Simulation summary

| Crystal | Space group | Case | Method | Remark | Energy relative to the Pmm2 ordering with 17% unlike pairs [meV atom⁻¹] |
|---|---|---|---|---|---|
| TaMoN2 | Pmm2 | ordered, space group Pmm2, 33% unlike pairs | rev-vdW-DF2 | doubtful: it includes the strain energy of another functional's geometry | -2.700 |